Computed values

DFT-HSE06 predicts that a F-for-O substitution paired with an Y-for-Hf substitution (F(O)–Y(Hf)) in ordered Hf0.5Zr0.5O2 (space group Pc, #7) (atomically ordered alloy) has a binding energy (positive if bound) for F(O)^{•} + Y(Hf)^{×} → (F(O)–Y(Hf))^{•} of 0.21 eV, a binding energy (positive if bound) for F(O)^{•} + Y(Hf)′ → (F(O)–Y(Hf))^{×} of 0.38 eV and a binding energy (positive if bound) for F(O)′ + Y(Hf)′ → (F(O)–Y(Hf))′′ of 0.26 eV.
DFT-r2SCAN predicts that a F-for-O substitution paired with interstitial N (F(O)–N(i)) in m-HfO2 (remark: F_O–N_i can rearrange into a lower defect; N_i can rearrange into a lower defect) has a binding energy (positive if bound) for F(O)^{•} + N(i)^{•••} → (F(O)–N(i))^{••••} of -0.37 eV, a binding energy (positive if bound) for F(O)^{•} + N(i)^{••} → (F(O)–N(i))^{•••} of -0.20 eV, a binding energy (positive if bound) for F(O)^{•} + N(i)^{•} → (F(O)–N(i))^{••} of -0.07 eV and a binding energy (positive if bound) for F(O)^{•} + N(i)′ → (F(O)–N(i))^{×} of 0.56 eV.
DFT-r2SCAN gives Si on In's site next to interstitial O in bixbyite In2O3 (space group Ia-3) a binding energy (positive if bound) for Si(In)^{•} + O(i)^{••} → (Si(In)–O(i))^{•••} of 0.18 eV, a binding energy (positive if bound) for Si(In)^{•} + O(i)^{•} → (Si(In)–O(i))^{••} of 0.54 eV, a binding energy (positive if bound) for Si(In)^{•} + O(i)^{×} → (Si(In)–O(i))^{•} of 0.86 eV and a binding energy (positive if bound) for Si(In)^{•} + O(i)′′ → (Si(In)–O(i))′ of 1.23 eV.
DFT-r2SCAN predicts that a Ga antisite on the Zn site paired with a Zn vacancy defect (Ga(Zn)–v(Zn)) in Ga1 In1 O4 Zn1 (space group P2/m, #10) (atomically ordered alloy) has a binding energy (positive if bound) for Ga(Zn)^{•} + v(Zn)′′ → (Ga(Zn)–v(Zn))′ of 0.89 eV.
DFT-HSE06 predicts that Ga on Si's site next to interstitial O in 4H-SiC (space group P63mc) has a binding energy (positive if bound) for E_F at the VBM of 1.28 eV, a binding energy (positive if bound) for E_F at midgap of -0.25 eV, a binding energy (positive if bound) for E_F at the CBM of -0.92 eV and a binding energy (positive if bound) for neutral defects of 1.09 eV.
PBE0 predicts that an Al-for-Zn substitution paired with a Ga-for-Zn substitution (Al(Zn)–Ga(Zn)) in wurtzite ZnO has a binding energy (positive if bound) for Al(Zn)^{•} + Ga(Zn)^{•} → (Al(Zn)–Ga(Zn))^{••} of -0.59 eV.
DFT-HSE06 predicts that a Cl-for-O substitution paired with a Cl-for-O substitution (Cl(O)–Cl(O)) in α-Al2O3 (space group R-3c, #167) has a binding energy (positive if bound) for E_F at the VBM of 0.10 eV, a binding energy (positive if bound) for E_F at midgap of 0.10 eV and a binding energy (positive if bound) for neutral defects of 2.17 eV.
PBE0 gives a Hf-for-Al substitution paired with an Al vacancy defect (Hf(Al)–v(Al)) in wurtzite AlN (remark: v_Al can rearrange into a lower defect) a binding energy (positive if bound) for Hf(Al)^{•} + v(Al)^{•} → (Hf(Al)–v(Al))^{••} of -0.55 eV, a binding energy (positive if bound) for Hf(Al)^{•} + v(Al)^{×} → (Hf(Al)–v(Al))^{•} of 0.38 eV, a binding energy (positive if bound) for Hf(Al)^{•} + v(Al)′ → (Hf(Al)–v(Al))^{×} of 1.34 eV, a binding energy (positive if bound) for Hf(Al)^{•} + v(Al)′′ → (Hf(Al)–v(Al))′ of 1.72 eV and a binding energy (positive if bound) for Hf(Al)^{•} + v(Al)′′′ → (Hf(Al)–v(Al))′′ of 2.14 eV.